Computed values

Al$_2$NP (P3m1); PBE; cell volume per atom 15.3 Å3/atom
Mg2AlTaO6 (Fm-3m); PBE0@PBE; computed lowest direct bandgap 3.881 eV
thallium gallium sulfide (TlGaS$_2$) (P$\bar{6}$m2); PBE+D3(BJ); cell volume per atom 24.5 Å3/atom
PtNi3Si4 (Pm), -1.5% biaxial strain in the (001) plane; revPBE; DOS within ~0.2 eV of E$_F$ 0.317 states/eV per atom; energy relative to the unstrained structure 5.549 meV atom⁻¹; average in-plane stress (tensile positive) -4.403 GPa
Sn4Ge3Si5 (Cm), -1% biaxial strain in the (010) plane; r2SCAN; computed band gap 0.00 eV
hafnium zirconium oxide (HfZrO$_4$) (P$\bar{4}$m2), uniaxial strain ∥ [100]: +2%; vdW-DF2; computed band gap 4.13 eV
tungsten tantalum carbide (WTaC$_2$) (P4/mmm); MACE-MPA-0 (machine-learned potential); cell volume per atom 10.8 Å3/atom
intermetallic WTaAl$_{10}$ (P312); r2SCAN (remark: doubtful); DOS within ~0.4 eV of E$_F$ 0.253 states/eV per atom